First-principles data

Within GGA-PBEsol, Ag$_2$CuAl$_3$ [Pm, No. 6] is found to have an electrical resistivity at 300 K of 10.8 μΩ·cm.
HfTaAlC [P$\bar{6}$m2, No. 187] was studied in GGA-PBEsol, where its electrical resistivity at 300 K equals 26.2 μΩ·cm.